According to B2GP-PLYP-D3(BJ)//ωB97X-D3(BJ), the gas-phase ion-pair formation e⁻ + GaCl(NMe2) → Ga(NMe2)⁺ + Cl⁻ + e⁻ (remark: not checked against measurements) has a thermochemical onset at 0 K of 6.38 eV.
According to PBE0-D3(BJ)//ωB97X-D3(BJ), the gas-phase dissociative electron attachment e⁻ + CHF2CF2 → CHF2 + CF2⁻ (parent molecule: 1,1,2,2-tetrafluoroethyl radical) (remark: not checked against measurements) has a thermochemical onset at 0 K of 2.18 eV.
At the B2GP-PLYP-D3(BJ)//ωB97X-D3(BJ) level, the gas-phase dissociative electron attachment e⁻ + AlH(OiPr) → AlH + OiPr⁻ (remark: not checked against measurements) shows a thermochemical onset at 0 K of 1.81 eV.
At the B2GP-PLYP-D3(BJ)//ωB97X-D3(BJ) level, the gas-phase dissociative electron attachment e⁻ + TaCl2(NMe2) → TaCl2 + NMe2⁻ (remark: not checked against measurements; a ground state's spin is unsure) shows a thermochemical onset at 0 K of 3.71 eV.
At the ωB97M-V//ωB97X-D3(BJ) level, the loss of O⁻ from MoO3 on gas-phase electron attachment to leave neutral MoO2 (remark: not checked against measurements; unsure, as CCSD(T) disagrees) shows a thermochemical onset at 0 K of 4.23 eV.
At the B2GP-PLYP-D3(BJ)//ωB97X-D3(BJ) level, the gas-phase dissociative ionization e⁻ + CuCl(C2Me2) → Cu(C2Me2)⁺ + Cl + 2 e⁻ (C2Me2: 2-butyne) (remark: not checked against measurements) shows a thermochemical onset at 0 K of 10.76 eV.
According to r²SCAN-D4//ωB97X-D3(BJ), the loss of Cl⁻ from ZrCl(OH)3 on gas-phase electron attachment to leave neutral Zr(OH)3 (remark: not checked against measurements) has a thermochemical onset at 0 K of 1.57 eV.
According to ωB97M-V//ωB97X-D3(BJ), the gas-phase dissociative ionization e⁻ + InH(NMe2) → In(NMe2) + H⁺ + 2 e⁻ (remark: not checked against measurements) has a thermochemical onset at 0 K of 14.56 eV.
According to PBE0-D3(BJ)//ωB97X-D3(BJ), the gas-phase dissociative electron attachment e⁻ + MoPhCl5 → MoCl5⁻ + Ph (remark: not checked against measurements) has a thermochemical onset at 0 K of -3.36 eV.
At the r²SCAN-D4//ωB97X-D3(BJ) level, the gas-phase ion-pair formation e⁻ + SF3Cl → SF3⁺ + Cl⁻ + e⁻ (remark: not checked against measurements) shows a thermochemical onset at 0 K of 7.31 eV.
According to PBE0-D3(BJ)//ωB97X-D3(BJ), the gas-phase reaction e + YCl3(CO) → CO⁺ + YCl3 + 2e (remark: not checked against measurements) has a thermochemical onset at 0 K of 14.60 eV.
According to CCSD(T)//ωB97X-D3(BJ), the gas-phase DI process e⁻ + GeH(OH) → 2e⁻ + GeH⁺ + OH (remark: not checked against measurements) has a thermochemical onset at 0 K of 12.07 eV.
According to ωB97M-V//ωB97X-D3(BJ), gas-phase negative ion formation via e⁻ + AlH2Br → AlHBr⁻ + H (remark: not checked against measurements) has a thermochemical onset at 0 K of 1.81 eV.
According to r²SCAN-D4//ωB97X-D3(BJ), the gas-phase dissociative electron attachment e⁻ + GaMe3(PH3) → GaMe3⁻ + PH3 (remark: not checked against measurements) has a thermochemical onset at 0 K of 0.37 eV.
At the ωB97M-V//ωB97X-D3(BJ) level, the gas-phase dissociative ionization e⁻ + SMe → H2CS⁺ + H + 2 e⁻ (parent molecule: methanethiyl radical) (remark: not checked against measurements) shows a thermochemical onset at 0 K of 11.49 eV.
According to B2GP-PLYP-D3(BJ)//ωB97X-D3(BJ), the gas-phase dissociative electron attachment e⁻ + InMe3(NHMe2) → InMe2(NHMe2) + CH3⁻ (remark: not checked against measurements) has a thermochemical onset at 0 K of 2.84 eV.
At the B2GP-PLYP-D3(BJ)//ωB97X-D3(BJ) level, the process IrCl(CO)3(g) + e⁻ → Ir(CO)3(g) + Cl⁺(g) + 2e⁻ (remark: not checked against measurements) shows a thermochemical onset at 0 K of 16.86 eV.
According to r²SCAN-D4//ωB97X-D3(BJ), the gas-phase reaction e + Rh(SiH3) → Rh⁺ + SiH3 + 2e (remark: not checked against measurements; an atom's spin-orbit lowering may be too small) has a thermochemical onset at 0 K of 10.57 eV.
According to B2GP-PLYP-D3(BJ)//ωB97X-D3(BJ), the gas-phase DI process e⁻ + W(CO)3(PH3) → 2e⁻ + W(CO)3⁺ + PH3 (remark: not checked against measurements) has a thermochemical onset at 0 K of 9.94 eV.
According to ωB97M-V//ωB97X-D3(BJ), the loss of Cl⁻ from BCl2(OH2) on gas-phase electron attachment to leave neutral BCl(OH2) (remark: not checked against measurements; a ligand is only loosely held, with no true bond) has a thermochemical onset at 0 K of 0.02 eV.
At the CCSD(T)//ωB97X-D3(BJ) level, the gas-phase ion-pair formation e⁻ + Ti(OEt) → Ti⁺ + OEt⁻ + e⁻ (remark: not checked against measurements; a ground state's spin is unsure) shows a thermochemical onset at 0 K of 9.32 eV.
According to ωB97M-V//ωB97X-D3(BJ), the loss of I⁻ from IrOI2 on gas-phase electron attachment to leave neutral IrOI (remark: not checked against measurements; a ground state's spin is unsure; spin-contaminated) has a thermochemical onset at 0 K of -0.80 eV.
According to B2GP-PLYP-D3(BJ)//ωB97X-D3(BJ), the gas-phase dissociative electron attachment e⁻ + HfF4(SMe2) → HfF3(SMe2) + F⁻ (remark: not checked against measurements) has a thermochemical onset at 0 K of 3.67 eV.
At the B2GP-PLYP-D3(BJ)//ωB97X-D3(BJ) level, the gas-phase dissociative ionization e⁻ + RhCp(C2H4)2 → RhCp(C2H4)⁺ + C2H4 + 2 e⁻ (remark: not checked against measurements) shows a thermochemical onset at 0 K of 8.57 eV.